{"compound": "monoclinic SnF4 (tin tetrafluoride)", "space_group": "C2/c, No. 15", "system": "at 2 GPa", "method": "HISS", "electron effective mass [m_e]": 0.54}